1. Zn2Pt5Ba5 (C2/m, no. 12): r2SCAN volume 27.7 Å³/atom
2. PdRhB (Fdd2, no. 43): r2SCAN volume 12.1 Å³/atom
3. PtNiLa2Si4 (Amm2, no. 38): r2SCAN volume 18.9 Å³/atom
4. In3Sc2 (P4/m, no. 83): r2SCAN volume 22.6 Å³/atom
5. HfRa2Se2S2 (I4/mmm, no. 139): r2SCAN+rVV10 volume 29.7 Å³/atom
6. LiNaRbAs (R3m, no. 160): r2SCAN+rVV10 volume 29.9 Å³/atom
7. Hg2AgTl2Br8 (C2/m, no. 12): r2SCAN+rVV10 volume 30.1 Å³/atom
8. Ti4CAs2P (P-3m1, no. 164): r2SCAN volume 14.7 Å³/atom
9. ZrHfAsP (P-6m2, no. 187): r2SCAN volume 19.1 Å³/atom
10. MnNi4Sb (C2/m): r2SCAN volume 12.5 Å³/atom
11. AgZnSe2O8 (C2/m, no. 12): r2SCAN volume 13.3 Å³/atom
12. Ga2Au3Ba3 (Cmcm, no. 63): r2SCAN volume 29.0 Å³/atom